BiInSe3(11-20) slab (space group R3m, No. 160) by r2SCAN+rVV10 → E_surf 0.57 J m⁻²
tin hexaselenohypodiphosphate (Sn2P2Se6) (space group P21/c, No. 14), (010) face by r2SCAN+rVV10 → E_surf 0.26 J m⁻²
Th4B2C5(111) slab (space group C2/m, No. 12) by r2SCAN → E_surf 1.29 J m⁻²
Sr8Ni(110) slab (space group Fm-3m, No. 225) by r2SCAN → E_surf 0.37 J m⁻²
Sr3Cu4Zn4 (space group Immm), (114) surface by r2SCAN → E_surf 0.75 J m⁻²
YAu(111) slab (space group Cmcm, No. 63) by r2SCAN → E_surf 1.06 J m⁻²
NaCaP(211) slab (space group F-43m, No. 216) by r2SCAN → E_surf 0.82 J m⁻²
Cu2ZnSiTe3S(100) slab (space group P1, No. 1) by r2SCAN → E_surf 0.40 J m⁻²
Y3N2(01-18) slab (space group R-3m, No. 166) by r2SCAN → E_surf 1.09 J m⁻²
CaAg3Ga2 (space group Cmmm), (130) surface by r2SCAN → E_surf 0.91 J m⁻²
Li4YAs2(10-17) slab (space group R-3m, No. 166) by r2SCAN → E_surf 0.69 J m⁻²
ordered Ge0.5Si0.5O2(112) slab (space group I-4, No. 82) by r2SCAN → E_surf 1.45 J m⁻²